Relaxed structures from a DFT study of the reaction CH3* → CH2* + H* (decomposition of an adsorbed fragment; the group's H moves to a surface Ge atom that is bonded to its site, and its C atom bonds to a surface Ge atom that is bonded to its site) at neighbouring atoms of two dimers in one row (Ge-CH3 and Ge-H) on otherwise clean Ge(001)-2×1

They can include metastable forms and reference structures, such as a clean host or a free molecule. Learned potentials proposed many of the starting structures, and made any amorphous part.

A slab (CGe112H36), relaxed in r2SCAN+rVV10 with the first 64 atoms held:
149
Lattice="16.001 0 0 0 16.001 0 0 0 25" pbc="T T F"
H 2 0.829 6
H 6 0.829 6
H 10.001 0.829 6
H 14.001 0.829 6
H 2 3.171 6
H 6 3.171 6
H 10.001 3.171 6
H 14.001 3.171 6
H 2 4.829 6
H 6 4.829 6
H 10.001 4.829 6
H 14.001 4.829 6
H 2 7.171 6
H 6 7.171 6
H 10.001 7.171 6
H 14.001 7.171 6
H 2 8.83 6
H 6 8.83 6
H 10.001 8.83 6
H 14.001 8.83 6
H 2 11.172 6
H 6 11.172 6
H 10.001 11.172 6
H 14.001 11.172 6
H 2 12.83 6
H 6 12.83 6
H 10.001 12.83 6
H 14.001 12.83 6
H 2 15.172 6
H 6 15.172 6
H 10.001 15.172 6
H 14.001 15.172 6
Ge 2 2 7
Ge 6 2 7
Ge 10.001 2 7
Ge 14.001 2 7
Ge 2 6 7
Ge 6 6 7
Ge 10.001 6 7
Ge 14.001 6 7
Ge 2 10.001 7
Ge 6 10.001 7
Ge 10.001 10.001 7
Ge 14.001 10.001 7
Ge 2 14.001 7
Ge 6 14.001 7
Ge 10.001 14.001 7
Ge 14.001 14.001 7
Ge 0 2 8.414
Ge 4 2 8.414
Ge 8.001 2 8.414
Ge 12.001 2 8.414
Ge 0 6 8.414
Ge 4 6 8.414
Ge 8.001 6 8.414
Ge 12.001 6 8.414
Ge 0 10.001 8.414
Ge 4 10.001 8.414
Ge 8.001 10.001 8.414
Ge 12.001 10.001 8.414
Ge 0 14.001 8.414
Ge 4 14.001 8.414
Ge 8.001 14.001 8.414
Ge 12.001 14.001 8.414
Ge 4.025 0 9.834
Ge 7.952 0 9.836
Ge 12.017 0 9.825
Ge 15.936 0 9.826
Ge 4.052 3.995 9.813
Ge 7.985 4.008 9.831
Ge 12.05 4.008 9.834
Ge 15.989 3.996 9.817
Ge 4.014 8 9.82
Ge 7.95 8.001 9.822
Ge 12.03 8 9.817
Ge 15.946 8.001 9.818
Ge 4.052 12.006 9.813
Ge 7.985 11.994 9.832
Ge 12.05 11.992 9.835
Ge 15.989 12.006 9.817
Ge 1.968 0 11.143
Ge 2.029 3.995 11.141
Ge 1.973 8.001 11.144
Ge 9.992 8 11.14
Ge 2.029 12.009 11.141
Ge 9.991 0 11.158
Ge 10.019 3.98 11.179
Ge 10.019 12.02 11.18
Ge 5.984 0.001 11.347
Ge 13.967 0 11.333
Ge 6.011 3.966 11.31
Ge 14.034 3.975 11.311
Ge 5.98 8.001 11.315
Ge 13.98 8 11.321
Ge 6.01 12.035 11.308
Ge 14.034 12.026 11.311
Ge 1.995 1.999 12.536
Ge 1.995 5.998 12.527
Ge 1.997 10.005 12.524
Ge 1.995 14.004 12.539
Ge 9.971 1.986 12.559
Ge 10.009 6.046 12.558
Ge 10.014 9.954 12.558
Ge 9.972 14.015 12.56
Ge 5.957 5.976 12.734
Ge 14.019 5.975 12.744
Ge 5.957 10.026 12.733
Ge 14.021 10.025 12.745
Ge 6.024 1.996 12.819
Ge 13.969 1.995 12.8
Ge 6.024 14.005 12.816
Ge 13.969 14.006 12.8
Ge 8.038 10.149 14.05
Ge 0.069 1.864 14.121
Ge 8.121 1.915 14.149
Ge 3.915 2.126 14.123
Ge 11.882 2.137 14.146
Ge 8.037 5.849 14.054
Ge 11.952 5.783 14.093
Ge 3.906 5.857 14.123
Ge 0.082 6.116 14.112
Ge 0.084 9.883 14.111
Ge 3.905 10.143 14.123
Ge 11.955 10.222 14.095
Ge 3.917 13.874 14.125
Ge 11.883 13.868 14.148
Ge 0.068 14.135 14.123
Ge 8.12 14.085 14.149
Ge 3.009 -0.001 14.912
Ge 10.968 0.002 14.904
Ge 0.978 3.987 14.91
Ge 3.018 8 14.891
Ge 0.978 12.012 14.91
Ge 11.591 8.002 14.992
Ge 8.473 8 15.066
Ge 8.836 3.932 15.369
Ge 8.834 12.067 15.367
Ge 0.616 -0.001 15.736
Ge 8.596 -0.001 15.708
Ge 3.37 3.99 15.741
Ge 0.62 7.999 15.715
Ge 3.37 12.01 15.742
Ge 11.378 3.995 15.78
Ge 11.376 12.009 15.779
C 10.04 8.002 16.23
H 8.106 4.032 16.727
H 8.105 11.962 16.725
H 10.067 7.096 16.837
H 10.066 8.91 16.836

A slab (CGe112H36), relaxed in r2SCAN+rVV10 with the first 64 atoms held:
149
Lattice="16.001 0 0 0 16.001 0 0 0 25" pbc="T T F"
H 2 0.829 6
H 6 0.829 6
H 10.001 0.829 6
H 14.001 0.829 6
H 2 3.171 6
H 6 3.171 6
H 10.001 3.171 6
H 14.001 3.171 6
H 2 4.829 6
H 6 4.829 6
H 10.001 4.829 6
H 14.001 4.829 6
H 2 7.171 6
H 6 7.171 6
H 10.001 7.171 6
H 14.001 7.171 6
H 2 8.83 6
H 6 8.83 6
H 10.001 8.83 6
H 14.001 8.83 6
H 2 11.172 6
H 6 11.172 6
H 10.001 11.172 6
H 14.001 11.172 6
H 2 12.83 6
H 6 12.83 6
H 10.001 12.83 6
H 14.001 12.83 6
H 2 15.172 6
H 6 15.172 6
H 10.001 15.172 6
H 14.001 15.172 6
Ge 2 2 7
Ge 6 2 7
Ge 10.001 2 7
Ge 14.001 2 7
Ge 2 6 7
Ge 6 6 7
Ge 10.001 6 7
Ge 14.001 6 7
Ge 2 10.001 7
Ge 6 10.001 7
Ge 10.001 10.001 7
Ge 14.001 10.001 7
Ge 2 14.001 7
Ge 6 14.001 7
Ge 10.001 14.001 7
Ge 14.001 14.001 7
Ge 0 2 8.414
Ge 4 2 8.414
Ge 8.001 2 8.414
Ge 12.001 2 8.414
Ge 0 6 8.414
Ge 4 6 8.414
Ge 8.001 6 8.414
Ge 12.001 6 8.414
Ge 0 10.001 8.414
Ge 4 10.001 8.414
Ge 8.001 10.001 8.414
Ge 12.001 10.001 8.414
Ge 0 14.001 8.414
Ge 4 14.001 8.414
Ge 8.001 14.001 8.414
Ge 12.001 14.001 8.414
Ge 4.029 0.001 9.836
Ge 7.949 0 9.837
Ge 12.011 0.001 9.827
Ge 15.94 -0.002 9.824
Ge 4.054 3.994 9.812
Ge 7.977 4.008 9.832
Ge 12.042 4.01 9.833
Ge 15.992 3.996 9.817
Ge 4.019 7.999 9.821
Ge 7.949 8.001 9.823
Ge 12.029 8 9.816
Ge 15.95 8.001 9.816
Ge 4.05 12.007 9.811
Ge 7.984 11.994 9.832
Ge 12.05 11.993 9.834
Ge 15.988 12.005 9.819
Ge 1.97 0 11.142
Ge 2.031 3.995 11.143
Ge 1.976 8.001 11.143
Ge 9.992 8.003 11.14
Ge 2.028 12.008 11.142
Ge 9.983 0.005 11.163
Ge 10.012 3.985 11.178
Ge 10.022 12.021 11.178
Ge 6.006 3.962 11.315
Ge 14.03 3.975 11.302
Ge 5.982 7.993 11.322
Ge 13.983 8.006 11.315
Ge 6.007 12.036 11.306
Ge 14.03 12.023 11.316
Ge 13.969 15.992 11.324
Ge 5.988 0.007 11.356
Ge 2.001 1.997 12.537
Ge 1.999 6 12.526
Ge 1.996 10.004 12.525
Ge 1.994 14.004 12.539
Ge 9.95 1.997 12.559
Ge 9.986 6.051 12.562
Ge 10.002 9.958 12.555
Ge 9.963 14.016 12.561
Ge 5.975 5.969 12.743
Ge 14.042 5.976 12.732
Ge 5.955 10.027 12.727
Ge 6.051 1.997 12.836
Ge 13.996 1.99 12.781
Ge 14.018 10.022 12.753
Ge 6.021 14.004 12.815
Ge 13.968 14.005 12.804
Ge 8.031 10.137 14.049
Ge 0.079 1.861 14.127
Ge 11.895 2.03 14.1
Ge 3.926 2.125 14.119
Ge 8.036 5.752 14.094
Ge 3.913 5.856 14.118
Ge 11.961 5.857 14.054
Ge 0.091 6.115 14.118
Ge 0.085 9.88 14.113
Ge 3.905 10.142 14.121
Ge 11.944 10.22 14.096
Ge 11.877 13.846 14.148
Ge 3.916 13.874 14.125
Ge 0.069 14.133 14.124
Ge 8.138 2.019 14.197
Ge 8.113 14.076 14.153
Ge 3.014 0.002 14.913
Ge 0.986 3.984 14.912
Ge 3.024 7.997 14.89
Ge 0.979 12.01 14.91
Ge 10.922 15.952 14.925
Ge 8.421 7.958 15.025
Ge 11.55 8.025 15.036
Ge 11.1 3.967 15.391
Ge 8.828 12.055 15.369
Ge 8.557 0.019 15.686
Ge 3.378 3.989 15.737
Ge 0.625 8 15.719
Ge 3.37 12.008 15.741
Ge 0.619 15.996 15.74
Ge 8.56 3.953 15.767
Ge 11.37 11.999 15.787
C 9.984 7.989 16.224
H 11.884 4.017 16.722
H 8.099 11.953 16.727
H 9.989 7.081 16.83
H 9.966 8.895 16.831
